Simulation summary

* Ba3PoSe2 (P-3m1, no. 164), (10-10) surface, 12.3 Å film: HISS+SOC E_vac − E_VBM 4.30 eV
* scheelite scandium orthovanadate, (001) surface, 10.6 Å film: GGA-PBEsol E_vac − E_VBM 7.75 eV
* double perovskite Ca2O6OsSc, (010) surface, 11.2 Å film: r2SCAN+D3(BJ)-ATM (remark: not the ground state) E_vac − E_VBM 4.84 eV
* BeBr4Cu2 (I-42m, no. 121), (100) surface, 8.4 Å film: DFT-LDA E_vac − E_VBM 5.97 eV
* BiSbSeTe2 (R3m, no. 160), free-standing 2D crystal, 2 layers: rSCAN (remark: doubtful) E_vac − E_VBM 5.18 eV
* ScHfTaO6 (P42nm), (100) surface, 4.8 Å film: r²SCAN E_vac − E_VBM 8.03 eV
* CaHgI2 (R-3m, no. 166), (11-20) surface, 11.0 Å film: GGA-PBEsol E_vac − E_VBM 5.33 eV
* matlockite-type gadolinium oxide chloride, (100) surface, 5.8 Å film: HSE E_vac − E_VBM 6.37 eV